DFT results

compound  symmetry  method  average volume per atom [A^3/atom]
Pr5Ru2O12  C2/m  DFT-r2SCAN  14.9